Computed values

crystal	space group	system	theory	remark	result
θ-aluminum(III) oxide	#12	Hf at the Al position complexed with a H interstitial defect, charge -1, spin 1/2, on the Al site with 6 O at a mean 1.93 Å, about Cs symmetry, nucleus: Hf with 1 H at 1.96 Å and 6 O at 2.03 to 2.30 Å, part of the defect and with the most spin	HSE	-	spin density integrated over the atom's Voronoi cell 0.354 electrons; s-orbital spin population in the atom's PAW sphere 0.005 electrons; integrated p spin density inside the atomic PAW sphere 0.007 electrons; Nd↑ − Nd↓ in the atom's PAW sphere 0.318 electrons
hafnon (hafnium(IV) silicate)	-	antisite Si on the Hf sublattice complexed with Y at the Hf position, charge 0, spin 1/2, about Cs symmetry, nucleus: Si with 4 O at 1.59 to 1.65 Å, 3.1 Å from the atom with the most spin	r²SCAN on HSE06 geometries	a lower, rearranged state exists	spin density integrated over the atom's Voronoi cell -0.002 electrons
monoclinic hafnium(IV) oxide	#14	Sn at the Hf position complexed with Y at the Hf position, charge 0, spin 1/2, about C1 symmetry, nucleus: O with 3 Hf at 2.05 to 2.13 Å, 2.74 Å from the atom with the most spin	r²SCAN on HSE06 geometries	-	spin density integrated over the atom's Voronoi cell 0.031 electrons
diamond (carbon)	-	substitutional Be impurity complexed with a substitutional N impurity, charge 0, spin 1/2, about Cs symmetry, nucleus: C with 4 C at 1.49 to 1.55 Å, 1.49 Å from the atom with the most spin	r²SCAN on HSE06 geometries	-	spin density integrated over the atom's Voronoi cell 0.003 electrons
3C-carborundum	#216	Fe at the Si position, 3C polytype, charge -1, spin 5/2, about Td symmetry, nucleus: Si with 4 C at 1.88 to 1.89 Å, 4.35 Å from the atom with the most spin, mean of 6 alike	PBEsol on HSE06 geometries	-	spin density integrated over the atom's Voronoi cell 0.002 electrons
β-trisilicon tetranitride	#176	vanadium at the Si position, charge 0, spin 1/2, about Cs symmetry, nucleus: Si with 4 N at 1.71 to 1.74 Å, 3.01 Å from the atom with the most spin	r²SCAN on HSE06 geometries	-	spin density integrated over the atom's Voronoi cell 0.006 electrons
zincblende SiGe	-	Ag at the Si position, an ordered alloy, charge -1, spin 1, about C3v symmetry, nucleus: Ge with 4 Si at 2.39 to 2.40 Å, 6.12 Å from the atom with the most spin, mean of 3 alike	DD-PBE0 on HSE06 geometries	the ground state is unsure	spin density integrated over the atom's Voronoi cell 0.021 electrons
gallium monoarsenide	-	Au at the Ga position, charge +1, spin 3/2, about C3v symmetry, nucleus: As with 3 Ga at 2.46 to 2.47 Å and 1 Au at 2.53 Å, 2.53 Å from the atom with the most spin	HSE	the ground state is unsure	spin density integrated over the atom's Voronoi cell 0.357 electrons; s-orbital spin population in the atom's PAW sphere 0.008 electrons; integrated p spin density inside the atomic PAW sphere 0.190 electrons; Nd↑ − Nd↓ in the atom's PAW sphere 0.002 electrons
monoclinic ZrO2	P21/c	Y on Zr's site next to interstitial H, charge +1, spin 1/2, about C1 symmetry, nucleus: Y with 7 O at 2.16 to 2.47 Å, part of the defect, 2.47 Å from the atom with the most spin	PBEsol on HSE06 geometries	a lower, rearranged state exists	spin density integrated over the atom's Voronoi cell 0.005 electrons
hexagonal lanthanum sesquioxide	-	Fe at the La position, charge 0, spin 5/2, about C3v symmetry, nucleus: La with 7 O at 2.33 to 2.74 Å, 3.36 Å from the atom with the most spin, mean of 3 alike	HSE	-	spin density integrated over the atom's Voronoi cell 0.000 electrons; integrated p spin density inside the atomic PAW sphere 0.001 electrons; Nd↑ − Nd↓ in the atom's PAW sphere -0.002 electrons
elemental silicon	-	substitutional Au impurity complexed with a vanadium interstitial defect, charge -1, spin 3/2, about C3v symmetry, nucleus: Si with 4 Si at 2.34 to 2.36 Å, 5.97 Å from the atom with the most spin, mean of 3 alike	PBEsol on HSE06 geometries	sensitive to the k-mesh	spin density integrated over the atom's Voronoi cell 0.016 electrons
gallium monophosphide	-	antisite Ga on the P sublattice, charge -1, spin 1/2, about Cs symmetry, nucleus: Ga with 1 Ga at 2.36 Å and 3 P at 2.36 to 2.40 Å, 2.36 Å from the atom with the most spin, mean of 2 alike	r²SCAN on HSE06 geometries	-	spin density integrated over the atom's Voronoi cell 0.032 electrons
hafnium zirconate	#7	Al at the Hf position complexed with Ta at the Hf position, polar orthorhombic phase, Hf and Zr in alternate (001) planes, charge +1, spin 1/2, about C1 symmetry, nucleus: Hf with 7 O at 2.05 to 2.27 Å, 3.72 Å from the atom with the most spin	PBEsol on HSE06 geometries	-	spin density integrated over the atom's Voronoi cell -0.001 electrons
aluminium nitride	-	Ru at the Al position, charge 0, spin 1/2, about C1 symmetry, nucleus: Ru with 4 N at 2.01 to 2.10 Å, part of the defect and with the most spin	PBEsol on HSE06 geometries	-	spin density integrated over the atom's Voronoi cell 0.616 electrons
germanium	-	substitutional P impurity complexed with a lattice vacancy, at the measured lattice, charge -2, spin 1/2, about Cs symmetry, nucleus: Ge with 4 Ge at 2.45 to 2.49 Å, 4.33 Å from the atom with the most spin, mean of 2 alike	r²SCAN on HSE06 geometries	probably depends on the cell's size; sensitive to the k-mesh	spin density integrated over the atom's Voronoi cell 0.036 electrons
rutile tin(IV) oxide	-	Bi at the Sn position, charge 0, spin 1/2, about D2h symmetry, nucleus: Sn with 6 O at 2.06 to 2.07 Å, 5.73 Å from the atom with the most spin, mean of 8 alike	DD-PBE0 on HSE06 geometries	-	spin density integrated over the atom's Voronoi cell 0.001 electrons